{"formula": "Mg3Rh4Sn", "sg": "R-3m, no. 166", "xc": "r2SCAN", "reflectivity for light of wavelength 450 nm [%]": 52, "reflectivity for light of wavelength 550 nm [%]": 53, "reflectivity for light of wavelength 633 nm [%]": 55, "reflectivity for light of wavelength 650 nm [%]": 56}